Simulation summary

According to DFT-PBEsol, monoclinic AlAs3In3N (Cm) has a lattice parameter a of 13.35 Å, a lattice parameter b of 4.039 Å, a unit-cell parameter c of 6.937 Å, a ρ of 5.499 g cm⁻³, an average nearest-neighbour interatomic distance of 2.302 Å and a β (conventional cell) of 99.91 °.
According to DFT-HSE06, monoclinic S5SeSr6 (C2/m) (biaxial ε∥ = +0.75%, (001) plane) has a lattice parameter a of 7.497 Å, a lattice parameter b of 12.98 Å, a unit-cell parameter c of 7.409 Å, a ρ of 3.742 g cm⁻³, an average nearest-neighbour interatomic distance of 3.017 Å and a shortest Se nearest-neighbour distance of 3.092 Å.
At the DFT-r2SCAN level, hexagonal AgAuZn2Zr2 (P-6m2) (under 2.5 GPa) shows a lattice parameter a of 4.526 Å, a unit-cell parameter c of 5.868 Å, a ρ of 9.857 g cm⁻³, an average nearest-neighbour interatomic distance of 2.710 Å, a shortest Ag nearest-neighbour distance of 2.613 Å and a d_max from Ag to its first coordination shell of 3.004 Å.
According to DFT-r2SCAN, monoclinic AsCl3Zn3 (Pm) has a lattice parameter a of 6.548 Å, a lattice parameter b of 4.036 Å, a unit-cell parameter c of 6.729 Å, a ρ of 3.528 g cm⁻³, an average nearest-neighbour interatomic distance of 2.352 Å and a β (conventional cell) of 92.60 °.